First-principles data

bare Rh(111), surface Rh atom (bonded to 9 Rh, and to P of the adsorbate; 0.1 Å above the adsorbate-free surface's top heavy atom) beside intact adsorbed PCl3, coverage 1.01 per nm² / RPBE ΔSCF on r²SCAN+rVV10 geometries (remark: its lab check passed, but had no case like this; at best metastable, as a reacted form is lower) / Rh 3d5/2 core-level binding energy relative to E$_{F}$ (calibrated against one experimental peak): 307.43 eV / Rh 3d5/2 binding energy shift relative to the substrate peak: 0.21 eV